[optB88-vdW] orthorhombic dibismuth triselenide (space group Pnma): computed bandgap energy = 0.93 eV; vs measured: Bi2Se3 (tetradymite, R-3m): band gap = 0.27 eV (298 K)
[r2SCAN meta-GGA] Fe3Co3Si2 (space group Pn-3m): computed bandgap energy = 0.00 eV
[HSE06 hybrid DFT] monticellite (calcium magnesium orthosilicate): computed bandgap energy = 6.53 eV
[HSE06 hybrid DFT] PrHfO3F (space group Fd-3m) (remark: 4f levels left out): computed bandgap energy = 5.57 eV
[r2SCAN meta-GGA] KZnSiO2(BO3) (space group I-4), non-spin-polarized: computed bandgap energy = 3.83 eV
[HSE06 hybrid DFT] Cu2HgSiTe3S (space group Cm): computed bandgap energy = 0.79 eV
[r2SCAN meta-GGA] HfB2O5 (space group Pbcn): computed bandgap energy = 5.67 eV
[r2SCAN+rVV10] palladium diarsenide (space group Pnnm): computed bandgap energy = 0.00 eV
[HSE06 hybrid DFT] LiZn4AuSi4F30 (space group P1): computed bandgap energy = 3.58 eV
[HSE06 hybrid DFT] MgAl4SiAs6 (space group P-42_1m): computed bandgap energy = 2.02 eV
[HSE06 hybrid DFT] Ta2Ir2GaSb (space group I-42d): computed bandgap energy = 1.37 eV
[HSE06+D3] Al2P2SeS7 (space group P-4): computed bandgap energy = 2.93 eV
[HSE06 hybrid DFT] Mg4W3TeO16 (space group P2): computed bandgap energy = 4.68 eV
[HSE06 hybrid DFT] Sr2MgCdAs2Se (space group P6_3mc): computed bandgap energy = 1.72 eV
[DD-r2SCANH with spin-orbit coupling] thallium metaniobate (space group P2_1/c): computed bandgap energy = 3.59 eV
[r2SCAN meta-GGA] Li2BaMgTe3 (space group C2/m): computed bandgap energy = 2.67 eV
[HSE06 hybrid DFT] InGaTeSe (space group P6_3mc): computed bandgap energy = 1.15 eV
[r2SCAN meta-GGA] SmAu2Si2 (space group I4/mmm) (remark: 4f levels left out): computed bandgap energy = 0.00 eV
[G0W0 with spin-orbit coupling] gallium(III) arsenate (space group C222_1): computed bandgap energy = 6.71 eV
[HSE06 hybrid DFT] Sr8LaTa6O24 (space group P1): computed bandgap energy = 1.41 eV
[r2SCAN meta-GGA] LiEuAs (space group Pnma): computed bandgap energy = 0.00 eV
[HSE06 hybrid DFT] cubic zirconium pyrovanadate (space group Pa-3): computed bandgap energy = 4.14 eV; vs measured: optical gap = 2.05 eV (ceramic, 298 K, UV-vis absorption)
[r2SCAN meta-GGA] Pd2AgHg (space group Amm2): computed bandgap energy = 0.00 eV
[r2SCAN meta-GGA] La2FeO4 (space group I4/mmm): computed bandgap energy = 1.59 eV
[HSE06 hybrid DFT] NaYMnWO6 (space group Pc): computed bandgap energy = 3.29 eV
[r2SCAN meta-GGA] Rh5Cd2SiB2 (space group P4/mbm): computed bandgap energy = 0.00 eV
[HSE06 hybrid DFT] silicon(IV) oxide (space group I-42d): computed bandgap energy = 7.42 eV; vs measured: SiO2 (phase not stated): band gap = 9.0 eV (indirect)
[r2SCAN meta-GGA] ZrC53 (space group F-43m): computed bandgap energy = 2.46 eV
[HSE06 hybrid DFT] ZnHPTeO6 (space group P2_1): computed bandgap energy = 4.91 eV
[HSE06 hybrid DFT] Cs2Mg4SiF14 (space group C2/m): computed bandgap energy = 9.26 eV
[r2SCAN meta-GGA] Hf2Nb3CuSi3 (space group Pnma): computed bandgap energy = 0.00 eV
[HSE06 hybrid DFT] DyIn3O6 (space group Ia-3) (remark: 4f levels left out): computed bandgap energy = 3.17 eV